Computed values

The (010) surface of Ti4In [Immm] (3.9 Å film) was studied in r2SCAN, where its DOS within ~0.2 eV of E_F equals 1.008 states/eV per atom.
Within r2SCAN, Hf3Si2(101) [P4/mbm, #127] (9.6 Å thick film) is found to have a DOS within ~0.2 eV of E_F of 0.729 states/eV per atom.
Y2FeC2 [C2/m, #12] was studied in PBEsol, where its DOS within ~0.2 eV of E_F equals 0.612 states/eV per atom, its spin polarisation of the electronic states near the Fermi level equals 10.35 %, its shear modulus (VRH average) equals 57.55 GPa, its Young's modulus (Voigt–Reuss–Hill average) equals 148.2 GPa, its max. atomic spin moment m_s equals 0.591 μ_B and its Poisson's ratio ν_H in the Hill approximation equals 0.288.
A slab model of the (100) surface of Zr2PtSi2Ge (thickness t ≈ 8 Å (ordered-cell indices), Sn substitution at the outermost Ge sites) was studied in r2SCAN, where its DOS within ~0.2 eV of E_F equals 0.493 states/eV per atom.
Within vdW-DF3-opt2, the (001) surface of ZrPtGa2 [Pnma] (14.8 Å film) is found to have a DOS within ~0.2 eV of E_F of 0.468 states/eV per atom.
Within PBEsol, ZrPd2Al5(100) [I4/mmm, #139] (6.1 Å thick film) (remark: doubtful) is found to have a DOS within ~0.2 eV of E_F of 0.494 states/eV per atom.
Within PBEsol, Ti6Sn2O(0001) [P-3m1, #164] (18.9 Å thick film) is found to have a DOS within ~0.2 eV of E_F of 1.125 states/eV per atom.
Within HSE06, Hf4GaSnN2(11-20) [P-6m2, #187] (8.0 Å thick film) is found to have a DOS within ~0.2 eV of E_F of 0.281 states/eV per atom.